{"formula": "TiV₂Rh", "sg": "F4̄3m, cubic", "xc": "r2SCAN meta-GGA", "CIELAB lightness L*": 84, "redness (a*)": -7, "CIELAB b* (+ yellow, − blue)": 3, "CIELAB chroma C*": 7}
{"formula": "La₂Rh₂AuSi₃", "sg": "Amm2, orthorhombic", "xc": "r2SCAN meta-GGA", "enthalpy of formation [eV atom⁻¹]": -1.06}
{"formula": "UNi₂Si₂", "sg": "I4/mmm, tetragonal", "xc": "r2SCAN meta-GGA", "DOS(EF) (with SOC) [per eV per atom]": 0.54}
{"formula": "Y₄AlSe₃", "sg": "Cmmm, orthorhombic", "xc": "r2SCAN+rVV10", "interband part of Im ε(ω) at a photon energy of 3 eV": 5.9, "interband part of Im ε(ω) at a photon energy of 5 eV": 5.8}